Within DFT-r2SCAN, the (100) surface of Nb2Pd in Fmmm (3.6 Å film) is found to have a mean nearest-neighbour distance of 2.682 Å, a slab thickness d between the centres of the outermost atoms of 1.649 Å and a separation of the closest pair of atoms of 2.643 Å. A (100) slab of Ga3Co4V in I4/mmm (8.0 Å film) was studied in DFT-PBEsol, where its mean nearest-neighbour distance equals 2.369 Å, its slab thickness d between the centres of the outermost atoms equals 6.561 Å and its separation of the closest pair of atoms equals 2.275 Å. A (10-10) slab of Ti2NSb in P6_3/mmc (13.9 Å film) was studied in DFT-r2SCAN, where its mean nearest-neighbour distance equals 2.256 Å, its slab thickness d between the centres of the outermost atoms equals 13.50 Å and its separation of the closest pair of atoms equals 1.967 Å. Within DFT-r2SCAN, a (11-20) slab of InY2P in R-3m (3.9 Å film) is found to have a mean nearest-neighbour distance of 2.764 Å, a slab thickness d between the centres of the outermost atoms of 1.822 Å and a separation of the closest pair of atoms of 2.679 Å. A (11-20) slab of ordered In0.5Al0.5As0.25Sb0.75 in P3m1 (6.6 Å film) was studied in DFT-r2SCAN, where its mean nearest-neighbour distance equals 2.623 Å, its slab thickness d between the centres of the outermost atoms equals 5.165 Å and its separation of the closest pair of atoms equals 2.406 Å. A (11-20) slab of ordered In0.25Al0.75P0.5As0.5 in R3m (8.0 Å film) was studied in DFT-HSE06, where its mean nearest-neighbour distance equals 2.385 Å, its slab thickness d between the centres of the outermost atoms equals 6.755 Å and its separation of the closest pair of atoms equals 2.314 Å. Within DFT-PBEsol, a (10-10) slab of Zn3Au4Y in R-3m (5.1 Å film) is found to have a mean nearest-neighbour distance of 2.609 Å, a slab thickness d between the centres of the outermost atoms of 3.243 Å and a separation of the closest pair of atoms of 2.490 Å. Within DFT-r2SCAN, a (110) slab of BiAu4Pd5 in P4/mmm (7.1 Å film) (remark: doubtful: the cells may differ in a second way, such as a distortion that only some of them made, so their differences needn't come from the stated change) is found to have a mean nearest-neighbour distance of 2.769 Å, a slab thickness d between the centres of the outermost atoms of 5.201 Å and a separation of the closest pair of atoms of 2.728 Å. Within DFT-HSE06, a (11-20) slab of MnLiKCl6 in P312 (9.3 Å film) is found to have a mean nearest-neighbour distance of 2.322 Å, a slab thickness d between the centres of the outermost atoms of 9.357 Å and a separation of the closest pair of atoms of 2.145 Å. Within DFT-r2SCAN, a (100) slab of RuNb4 in C2/m (12.9 Å film) is found to have a mean nearest-neighbour distance of 2.621 Å, a slab thickness d between the centres of the outermost atoms of 11.29 Å and a separation of the closest pair of atoms of 2.466 Å. Within DFT-r2SCAN, a (11-20) slab of CuPdBaSi in R3m (4.2 Å film) is found to have a mean nearest-neighbour distance of 2.557 Å, a slab thickness d between the centres of the outermost atoms of 2.392 Å and a separation of the closest pair of atoms of 2.290 Å. A (10-10) slab of Sn6PdPt2 in P-3m1 (7.9 Å film) was studied in DFT-PBEsol, where its mean nearest-neighbour distance equals 2.704 Å, its slab thickness d between the centres of the outermost atoms equals 6.433 Å and its separation of the closest pair of atoms equals 2.612 Å. Within DFT-r2SCAN, a (10-10) slab of BiCuYb in P6_3mc (11.9 Å film) is found to have a mean nearest-neighbour distance of 2.777 Å, a slab thickness d between the centres of the outermost atoms of 10.90 Å and a separation of the closest pair of atoms of 2.646 Å. Within DFT-r2SCAN, a (100) slab of InPt2Y in P2_1/m (10.5 Å film) is found to have a mean nearest-neighbour distance of 2.812 Å, a slab thickness d between the centres of the outermost atoms of 8.709 Å and a separation of the closest pair of atoms of 2.757 Å. A (10-11) slab of Fe3Ge2 in R-3m (8.3 Å film) was studied in DFT-PBEsol, where its mean nearest-neighbour distance equals 2.403 Å, its slab thickness d between the centres of the outermost atoms equals 7.491 Å and its separation of the closest pair of atoms equals 2.348 Å. Within DFT-r2SCAN, the (100) surface of PdAg2 in Pnma (11.5 Å film) is found to have a mean nearest-neighbour distance of 2.740 Å, a slab thickness d between the centres of the outermost atoms of 10.19 Å and a separation of the closest pair of atoms of 2.665 Å. The (100) surface of BaRuIrGe2 in I-4m2 (12.8 Å film) was studied in DFT-r2SCAN, where its mean nearest-neighbour distance equals 2.588 Å, its slab thickness d between the centres of the outermost atoms equals 11.22 Å and its separation of the closest pair of atoms equals 2.327 Å. Within DFT-r2SCAN, a (100) slab of rammelsbergite (NiAs2) in Pnnm (7.1 Å film) is found to have a mean nearest-neighbour distance of 2.286 Å, a slab thickness d between the centres of the outermost atoms of 6.627 Å and a separation of the closest pair of atoms of 2.248 Å. Within DFT-PBEsol, a (100) slab of AuGeTe4 (about 10 Å thick (on the ordered crystal's own axes), with S for the outermost Te) is found to have a mean nearest-neighbour distance of 2.548 Å, a thickness between the outermost atoms of 7.391 Å and a shortest interatomic distance between a substituted site and the remainder of the film of 2.354 Å. Within DFT-r2SCAN, the (101) surface of V3W2Al in P4/mmm (11.7 Å film) is found to have a mean nearest-neighbour distance of 2.564 Å, a slab thickness d between the centres of the outermost atoms of 10.46 Å and a separation of the closest pair of atoms of 2.435 Å. A (010) slab of Sc6Se5S in C2/m (11.4 Å film) was studied in DFT-r2SCAN, where its mean nearest-neighbour distance equals 2.562 Å, its slab thickness d between the centres of the outermost atoms equals 9.839 Å and its separation of the closest pair of atoms equals 2.422 Å. A (010) slab of Sc4BBr3Cl2 in C2/m (5.4 Å film) was studied in DFT-r2SCAN, where its mean nearest-neighbour distance equals 2.444 Å, its slab thickness d between the centres of the outermost atoms equals 4.193 Å and its separation of the closest pair of atoms equals 2.172 Å. Within DFT-r2SCAN, the (110) surface of MgSc2In in Pmmm (5.2 Å film) is found to have a mean nearest-neighbour distance of 3.075 Å, a slab thickness d between the centres of the outermost atoms of 2.694 Å and a separation of the closest pair of atoms of 3.064 Å. Within DFT-r2SCAN, a (110) slab of Pd2HfSr in P4/mmm (9.6 Å film) is found to have a mean nearest-neighbour distance of 2.805 Å, a slab thickness d between the centres of the outermost atoms of 8.376 Å and a separation of the closest pair of atoms of 2.635 Å.